DFT results

| Formula | Space group | Case | Functional | Remark | Result | measured |
|---|---|---|---|---|---|---|
| SnC2N2Se2 | P-1 | - | PBE0-1/3 | - | theoretical band gap Eg 4.08 eV | - |
| YCuHf2N4 | Cmcm | - | DFT (PBEsol) | - | length of lattice vector a 3.218 Å; lattice constant b 10.65 Å; lattice parameter c 11.01 Å; theoretical density 9.957 g/cc; mean nearest-neighbour distance 2.075 Å | - |
| WPd intermetallic | P4/nmm | - | DFT (r2SCAN) | - | V/N 15.4 Å³ per atom | - |
| strontium nickel oxide (SrNi3O4) | Cmmm | - | hybrid DFT (HSE06) | - | maximum atom-resolved spin moment 1.617 μ_B | - |
| insizwaite (Bi2Pt) | - | - | LAK | - | density of states within about 0.4 eV of the Fermi energy 0.399 states/eV per atom | - |
| C5H7N11O6 | P-1 | at p = 1 GPa | rVV10 | - | longest H bond length in the first coordination shell 1.082 Å; volume strain εV -4.926 % | - |
| B2NSb | - | two-dimensional structure, isotropic in-plane strain of +2.25% | LAK | - | VBM depth below vacuum 4.66 eV | - |
| iron cobalt palladium boride (Fe4Co3PdB4) | Amm2 | +1.8% [100]/[010] shear strain | BEEF-vdW | - | theoretical band gap Eg 0.00 eV | - |
| Zn2Mg3S2Te3 | Imm2 | - | PBE0 | - | theoretical band gap Eg 3.09 eV | - |
| ordered Zr0.25Ti0.75Se2 | R-3m | - | rVV10 | - | K0 34 GPa | - |
| MnFeGe2 | P4/mmm | -0.75% biaxial strain in the (100) plane | DFT (r2SCAN) | doubtful: this method may have relaxed the cell to another structure than the given one | V/N 13.6 Å³ per atom | - |
| PtCo5Al6 intermetallic | Cmmm | - | DFT (r2SCAN) | doubtful | V/N 11.9 Å³ per atom | - |
| LuScSi | I4/mmm | -1% biaxial strain in the (001) plane | DFT (PBEsol) | - | density of states within about 0.2 eV of the Fermi energy 1.239 states/eV per atom; E_strain 2.395 meV/atom; direction-averaged in-plane stress σip (positive for tension) -1.613 GPa | - |
| aluminum telluride (Al2Te3) | I41md | - | WC | - | theoretical band gap Eg 1.64 eV | Al2Te3 (phase not stated): band gap = 2.4 eV |
| cesium gold germanide (Cs3AuGe4) | Pmmn | +2.4% equibiaxial strain in (001), other strain components zero | PBEsol+D3 | - | theoretical smallest valence-to-conduction band gap at the same k-point 1.007 eV | - |
| MoCo4Pt intermetallic | F-43m | - | DFT (r2SCAN) | doubtful; without LO-TO splitting | highest Γ-point phonon frequency 380 1/cm | - |
| Ti6NbAl5 intermetallic | P2/m | at p = 16 GPa | DFT (PBEsol) | - | density of states within about 0.4 eV of the Fermi energy 0.741 states/eV per atom | - |
| ScFeAl2 | Cmcm | spins ferromagnetic | optPBE-vdW | - | density of states within about 0.4 eV of the Fermi energy 0.920 states/eV per atom; maximum atom-resolved spin moment 0.000 μ_B | - |
| rubidium lithium platinum fluoride (RbLiPtF6) | P312 | - | DFT (r2SCAN) | - | V/N 16.5 Å³ per atom | - |
| In2Sc2Sb3F3 | C2 | - | PET-MAD-S 1.6+D3(BJ) (machine-learned potential) | - | K0 41 GPa | - |
| CuInSi2O6 | R3 | -0.5% biaxial strain in the (0001) plane | DFT (PBEsol) | - | theoretical smallest valence-to-conduction band gap at the same k-point 0.502 eV | - |
| Pt5SSe8Te | P3m1 | - | DFT (r2SCAN) | doubtful | density of states within about 0.4 eV of the Fermi energy 0.265 states/eV per atom | - |
| BiNi2GaO6 | R3 | - | DFT (r2SCAN) | - | Voigt–Reuss–Hill shear modulus 71.46 GPa; Young's modulus (Voigt–Reuss–Hill average) 187.8 GPa; elastic stiffness coefficient c11 311.5 GPa; elastic stiffness coefficient c12 152.4 GPa; elastic stiffness coefficient c13 111.7 GPa; elastic stiffness coefficient c33 198.0 GPa | - |
| barium calcium magnesium antimonide (BaCaMg4Sb4) | Cmmm | - | DFT (r2SCAN) | doubtful | harmonic average of the effective mass of holes over crystal directions 0.344 m0 | - |